Calculated properties

According to harmonic transition-state theory on rev-vdW-DF2, the reaction Ni(Me-amd)* → Ni(CH3NC(CH3)NCH2)* + H* on Ni(111) (Me-amd: N,N'-dimethylacetamidinate) (remark: this method missed its lab check on barriers) has a log10 of the rate constant of the forward reaction in s⁻¹ at 200 °C of 7.7, a log10 of the rate constant of the forward reaction in s⁻¹ at 300 °C of 8.7, a log10 of the rate constant of the forward reaction in s⁻¹ at 400 °C of 9.4 and a log10 of the reverse rate constant in s⁻¹ at 300 °C, per site at unit coverages of 5.3. According to harmonic transition-state theory on RPBE//rev-vdW-DF2, RuO₃(OH)* → RuO₃* + OH* on Ru/Si-terminated RuSi(110) with the CsCl structure (remark: the surface itself rearranges; only an estimate, as no saddle converged; a reactant or product has no intact minimum) has a log10 of the rate constant of the forward reaction in s⁻¹ at 200 °C of 4.1, a log10 of the rate constant of the forward reaction in s⁻¹ at 300 °C of 5.7 and a log10 of the rate constant of the forward reaction in s⁻¹ at 400 °C of 6.8. According to harmonic transition-state theory on rev-vdW-DF2, the reaction Co(CH3C(CH2)CH3)Cl* → CoCl* + CH3C(CH2)CH3* on Al/Co-terminated CoAl(110) (remark: this method missed its lab check on barriers; the saddle has no imaginary mode on a rigid slab; the program warned about an electronic state) has a log10 of the rate constant of the forward reaction in s⁻¹ at 200 °C of 5.0, a log10 of the rate constant of the forward reaction in s⁻¹ at 300 °C of 6.3 and a log10 of the rate constant of the forward reaction in s⁻¹ at 400 °C of 7.1. At the harmonic transition-state theory on optB88-vdW//rev-vdW-DF2 level, the loss of one H atom from adsorbed N$_{2}$H$_{4}$ to the Rh(111) surface, leaving NH$_{2}$NH* and H*, at a CH$_{2}$CHCH$_{2}$ precoverage of 3.0 per nm² (A = 1.01 nm²) (remark: the same calculation in rev-vdW-DF2 missed its lab check on clean surfaces' barriers) shows a log10 of the rate constant of the forward reaction in s⁻¹ at 200 °C of 6.4, a log10 of the rate constant of the forward reaction in s⁻¹ at 300 °C of 7.3, a log10 of the rate constant of the forward reaction in s⁻¹ at 400 °C of 8.0 and a log10 of the reverse rate constant in s⁻¹ at 300 °C, per site at unit coverages of 4.4. According to harmonic transition-state theory on rev-vdW-DF2, the elementary step NH(ads) + O(ads) → OH(ads) + N(ads) on Cu(111) (remark: this method missed its lab check on barriers) has a log10 of the forward rate constant in site⁻¹ s⁻¹ at 200 °C and unit coverages of -1.7, a log10 of the forward rate constant in site⁻¹ s⁻¹ at 300 °C and unit coverages of 0.9, a log10 of the forward rate constant in site⁻¹ s⁻¹ at 400 °C and unit coverages of 2.8 and a log10 of the reverse rate constant in s⁻¹ at 300 °C, per site at unit coverages of 6.4. According to harmonic transition-state theory on RPBE//rev-vdW-DF2, dissociation of adsorbed BHOC(CH₃)(CHC(CH₃)(O)) into acac* and BH* on Ir(211) (acac: acetylacetonate) has a log10 of the rate constant of the forward reaction in s⁻¹ at 200 °C of 4.1, a log10 of the rate constant of the forward reaction in s⁻¹ at 300 °C of 5.6, a log10 of the rate constant of the forward reaction in s⁻¹ at 400 °C of 6.7 and a log10 of the reverse rate constant in s⁻¹ at 300 °C, per site at unit coverages of 0.3. According to harmonic transition-state theory on RPBE//rev-vdW-DF2, the reaction SiH2Cl2* → SiHCl2* + H* on W(110) (remark: it probably has a faster way to split) has a log10 of the rate constant of the forward reaction in s⁻¹ at 200 °C of 12.9, a log10 of the rate constant of the forward reaction in s⁻¹ at 300 °C of 12.9, a log10 of the rate constant of the forward reaction in s⁻¹ at 400 °C of 13.0, a log10 of the reverse rate constant in s⁻¹ at 300 °C, per site at unit coverages of 10.6 and a log₁₀ of the surface reaction probability per collision from the gas phase at 300 °C of 0.0. According to harmonic transition-state theory on r2SCAN+rVV10//rev-vdW-DF2, the reaction CCH2CH2CO* → CCHCH2CO* + H* on Ru(0001) (remark: the same calculation in rev-vdW-DF2 missed its lab check on barriers) has a log10 of the rate constant of the forward reaction in s⁻¹ at 200 °C of 9.2, a log10 of the rate constant of the forward reaction in s⁻¹ at 300 °C of 9.8, a log10 of the rate constant of the forward reaction in s⁻¹ at 400 °C of 10.3 and a log10 of the reverse rate constant in s⁻¹ at 300 °C, per site at unit coverages of 8.1.